Calculations on ordered Na$_{0.5}$Li$_{0.5}$AlO$_2$ in R-3m, No. 166 ((1,1) superlattice) with LDA yield a calculated energy band gap of 5.69 eV.